Computed values

[HSE06 on r²SCAN geometries] melt-quenched amorphous InGaZnO4 (quench rate 270 K/ps), O atom (neighbours Zn at 1.93 Å (which has 4 O), Zn at 2.02 Å (4 O), Zn at 2.02 Å (4 O), Zn at 2.18 Å (5 O); 2.42 Å from the defect) with the most spin in its sphere at interstitial H (charge 0; as H on metal; nearest metals Zn at 1.7 Å, Zn at 1.7 Å, Zn at 2.6 Å, Zn at 2.7 Å and Zn at 3.0 Å) (remark: a learned potential made the glass; this form is never the stable one in HSE06): isotropic ¹⁷O hyperfine coupling = -52.0 MHz, principal ¹⁷O hyperfine value (smallest in size) = -5.0 MHz, principal ¹⁷O hyperfine value (middle in size) = -6.0 MHz, principal ¹⁷O hyperfine value (largest in size) = -145 MHz